Computed values

* Si(100)-(2×1), with one F on each dimer atom, etch step (*Ge)SiF3 + HF(g) → *GeH + SiF4(g) (HF breaking the last Si-Ge back bond; once the site has reacted with 2 F2; Ge in place of two of the site's Si neighbours), 1.18 nm² cell: r2SCAN+rVV10 (remark: other bonds change too; the saddle covers only a later part of the step) ZPVE correction to the energy barrier measured from the first point of the pathway -0.11 eV, ZPE correction to the transition-state energy (vs. separated reactants) -0.03 eV
* I-covered Mo(110) (3.6 I atoms per nm² on the terrace), etch step *MoI + *I → MoI2(g) (the Mo is an adatom, and takes I from the terrace), 1.12 nm² surface cell: r2SCAN+rVV10 (remark: other bonds change too) ΔE_ZPE for the activation barrier -0.01 eV
* otherwise bare β2(2×4)-reconstructed GaAs(001) surface, reaction H* + H* → H2(g) (recombinative desorption) at a threefold atom at the trench's edge and the dimer atom that it bears (Ga-H and As-H), 2.55 nm² surface cell: r2SCAN+rVV10 zero-point vibrational energy correction to the barrier height -0.09 eV, zero-point vibrational contribution to the energy of reaction to the separated products -0.12 eV
* clean Si₀.₇₅Ge₀.₂₅(001)-(2×1) with a_in-plane = a_Si (ε = −1.0%), reaction SiH4(g) → SiH3* + H* (dissociative adsorption) at the two atoms of one dimer (bare Ge and bare Ge), 2.36 nm² surface cell: r2SCAN+rVV10 (remark: one random arrangement of the alloy) ZPE correction to the activation barrier, relative to the adsorbed state -0.04 eV, ZPE correction to the transition state energy, referenced to the separated reactants -0.01 eV, ZPE(adsorbed state before reaction) − ZPE(separated reactants) 0.03 eV, ΔZPE of reaction (separated reactants → product) 0.04 eV
* bare Si0.5Ge0.5(100), with buckled dimers (p(2×2)), etch step (*Ge)2(*SiBr)GeBr → (*Ge)2GeBr2 + *Si (Br moving from its neighbour; once the site has reacted with 1 Br2), 1.22 nm² surface cell: r2SCAN+rVV10 (remark: one random arrangement of the alloy; other bonds change too; the saddle covers only a later part of the step) ΔE_ZPE for the activation barrier -0.02 eV
* Ge(100)-(2×1), with one F on each dimer atom, etch step (*Ge)2(*GeF)GeF + HF(g) → (*Ge)2GeF2 + *GeHF (HF breaking the Ge-Ge dimer bond), 1.28 nm² cell: r2SCAN+rVV10 zero-point energy correction to the barrier relative to the adsorbed reactant -0.05 eV, zero-point energy correction to the TS energy with respect to the isolated reactants 0.02 eV, ΔE_ZPE of adsorption into the pre-reaction state 0.07 eV, ΔZPE of reaction, from isolated reactants to product 0.01 eV
* I-covered Ti(0001) (0.8 I atoms per nm² on the terrace), etch step *TiI2 + *I → TiI3(g) (the Ti is an adatom, and takes I from the terrace), 1.19 nm² surface cell: r2SCAN+rVV10 (remark: r2SCAN+rVV10's magnetism here may be an artefact) ΔE_ZPE for the activation barrier -0.01 eV
* amorphous SiO₂ with a surface OH concentration of 4.1 × 10¹⁴ cm⁻², etch step (*O)3SiF + MeOH(g) → (*O)2SiF(OCH3) + *OH (MeOH breaking the Si-O back bond), Si site, starting coordination 1 F (1.58 Å) + 3 O (1.60, 1.61, 1.63 Å), rupture of the 1.63 Å bond, lateral cell area 1.45 nm²: r2SCAN+rVV10 (remark: one patch of a glass that a learned potential made; one site of one small amorphous model; the reference surface relaxed to a lower form; the surface is metastable, as it has a lower form) zero-point energy correction to the barrier relative to the adsorbed reactant -0.11 eV, zero-point energy correction to the TS energy with respect to the isolated reactants -0.04 eV, ΔE_ZPE of adsorption into the pre-reaction state 0.07 eV, ΔZPE of reaction, from isolated reactants to product 0.04 eV
* Si(001)-(2×1):H with one Ga atom immediately below the reaction site, which is itself not part of the H coverage, reaction Ge2H6(g) → GeH3* + GeH3* (dissociative adsorption) at the two atoms of one dimer (bare Si and bare Si), 2.36 nm² surface cell: r2SCAN+rVV10 ZPE correction to the activation barrier, relative to the adsorbed state -0.08 eV, ZPE correction to the transition state energy, referenced to the separated reactants -0.07 eV, ZPE(adsorbed state before reaction) − ZPE(separated reactants) 0.01 eV
* bare AlN(112̄0) surface, reaction NH3(g) → NH2* + H* (dissociative adsorption; NH2 goes to the Al atom and H to the N atom) at two bonded surface atoms (bare Al and bare N), 1.07 nm² surface cell: r2SCAN+rVV10 ZPE correction to the activation barrier, relative to the adsorbed state -0.16 eV, ZPE correction to the transition state energy, referenced to the separated reactants -0.03 eV, ZPE(adsorbed state before reaction) − ZPE(separated reactants) 0.13 eV, ΔZPE of reaction (separated reactants → product) 0.05 eV
* NH₂/NH-terminated β-Si₃N₄(0001) (6.0 NH₂ nm⁻², 6.0 NH nm⁻²), reaction Hf-N-H* + AlCl3 → Hf-N-AlCl2* + HCl (next cycle's ligand exchange; following N-H* + HfCl4 → N-HfCl3* + HCl and then N-HfCl3* + NH3 → N-HfCl2(NH2)* + HCl and then N-HfCl2(NH2)* + NH3 → N-HfCl(NH2)2* + HCl and then N-HfCl(NH2)2* + NH3 → N-Hf(NH2)3* + HCl; the grafted Hf is bonded to one N and two NH2 of the surface), 1.50 nm² surface cell: r2SCAN+rVV10 (remark: the saddle may be that of another motion) ZPE correction to the activation barrier, relative to the adsorbed state -0.08 eV, ZPE correction to the transition state energy, referenced to the separated reactants -0.05 eV
* clean 2×1 Si(001) with all top-layer sites occupied by arsenic, reaction Sb (adatom) + As (top layer) → Sb (top layer) + As (adatom) (an adatom's exchange into the top layer), 2.36 nm² surface cell: r2SCAN+rVV10 zero-point vibrational energy correction to the barrier height -0.02 eV, ΔZPE of reaction -0.01 eV
* (010) YF₃ surface, ligand transfer F* + SiHCl(CH3)2 → Cl* + SiHF(CH3)2, which hands Cl to a top Y atom (originally bonded to 8 F), 1.66 nm² surface cell: r2SCAN+rVV10 ZPE correction to the activation energy from the adsorbed state 0.00 eV, ZPE correction to the transition-state energy (vs. separated reactants) 0.03 eV, ZPE correction to E_ads before reaction 0.03 eV, ZPE correction to the reaction energy (separated reactants → separated products) 0.00 eV
* clean Si(001)-2×1, strained by −3.0% in its plane, reaction C (second layer) + Si (top layer) → C (top layer) + Si (second layer) (direct exchange between the top two layers; the two bonded atoms swap places directly, with no adatom or vacancy to help), 2.22 nm² cell: r2SCAN+rVV10 (remark: a bare dimer is flat rather than buckled in some state) zero-point vibrational energy correction to the barrier height -0.03 eV, ΔZPE of reaction 0.03 eV
* otherwise H-covered Si(001)-2×1, with one As atom just under the site, reaction SiHCl3(g) → SiHCl2* + Cl* (dissociative adsorption) at the two atoms of one dimer (bare Si and bare Si), 2.36 nm² cell: r2SCAN+rVV10 ZPE correction to the activation barrier, relative to the adsorbed state -0.01 eV, ZPE correction to the transition state energy, referenced to the separated reactants 0.00 eV, ZPE(adsorbed state before reaction) − ZPE(separated reactants) 0.01 eV, ΔZPE of reaction (separated reactants → product) 0.02 eV
* alpha-AlF₃(112̄0), ligand transfer F* + Si(CH3)4 → CH3* + SiF(CH3)3, which hands CH3 to a top Al atom (originally bonded to 5 F), 1.39 nm² surface cell: r2SCAN+rVV10 ZPE correction to the activation energy from the adsorbed state -0.04 eV, ZPE correction to the transition-state energy (vs. separated reactants) -0.01 eV, ZPE correction to E_ads before reaction 0.02 eV, ZPE correction to the reaction energy (separated reactants → separated products) -0.02 eV
* fluorinated m-HfO₂(1̄11) with 18.3 F/nm², ligand transfer F* + HCOOH → HCOO* + HF, which hands HCOO to a top Hf atom (originally bonded to 5 F and 3 O), 1.31 nm² surface cell: r2SCAN+rVV10 (remark: the saddle may be that of another motion; the starting site has a lower form; the surface is metastable, as it has a lower form) ZPE correction to the activation energy from the adsorbed state -0.07 eV, ZPE correction to the transition-state energy (vs. separated reactants) 0.00 eV
* hydroxylated anatase TiO2(001), with 4.7 terminal OH per nm², reaction O-H* + TiCl4 → O-TiCl3* + HCl (first ligand exchange), 1.28 nm² cell: r2SCAN+rVV10 (remark: a more strongly bound state lies off this path; other bonds change too) ZPE correction to the activation barrier, relative to the adsorbed state -0.10 eV
* bare Ru(0001) surface, reaction NMe2* + H* → HNMe2 (ligand's removal by adsorbed hydrogen; following HNMe2 → NMe2* + H*), 1.01 nm² surface cell: r2SCAN+rVV10 zero-point vibrational energy correction to the barrier height -0.09 eV, zero-point vibrational contribution to the energy of reaction to the separated products 0.15 eV
* clean (0001) facet of α-Al₂O₃, ligand transfer O* + CCl4 → O-CCl3* + Cl*, which hands Cl to a top Al atom (originally bonded to 3 O), 1.37 nm² surface cell: r2SCAN+rVV10 (remark: the saddle may be that of another motion) ZPE correction to the activation energy from the adsorbed state 0.00 eV, ZPE correction to the transition-state energy (vs. separated reactants) 0.02 eV
* monoclinic ZrO₂(1̄11) with a bridging hydroxyl coverage of 4.5 OH/nm², reaction O-Hf(NMe2)3* + H2O → O-Hf(NMe2)2(OH)* + HNMe2 (co-reactant's ligand exchange; following O-H* + Hf(NMe2)4 → O-Hf(NMe2)3* + HNMe2; the grafted Hf is bonded to two O of the surface), 1.33 nm² surface cell: r2SCAN+rVV10 ZPE correction to the activation barrier, relative to the adsorbed state -0.10 eV, ZPE correction to the transition state energy, referenced to the separated reactants 0.02 eV, ZPE(adsorbed state before reaction) − ZPE(separated reactants) 0.12 eV, ZPE correction to the reaction energy, separated reactants → separated products 0.10 eV
* bare bixbyite In2O3(111), etch step CF4(g) → CF3 (on 1 O) + F (on 2 In) (CF4 breaking its C-F bond), 1.78 nm² cell: r2SCAN+rVV10 zero-point energy correction to the barrier relative to the adsorbed reactant -0.04 eV, zero-point energy correction to the TS energy with respect to the isolated reactants -0.03 eV, ΔE_ZPE of adsorption into the pre-reaction state 0.01 eV, ΔZPE of reaction, from isolated reactants to product 0.01 eV
* bare Ir(111) surface, reaction F* + SiF3* → SiF4 (ligand's removal by a reducing agent's fragment; following SiF4 → SiF3* + F*; the grafted Si is bonded to one Ir of the surface), 1.02 nm² surface cell: r2SCAN+rVV10 zero-point vibrational energy correction to the barrier height 0.00 eV, zero-point vibrational contribution to the energy of reaction to the separated products 0.02 eV